Calculated properties

| Formula | Space group | Theory | Phonon-limited resistivity at 77 K by Ziman's formula in r2SCAN, with any correction for spin-orbit coupling [μΩ cm] |
|---|---|---|---|
| TaNb12Al3 | Pmmm | the Boltzmann equation for a metal (r²SCAN, scaled by Ziman's formula, with PBEsol's spin-orbit correction) | 28.53 |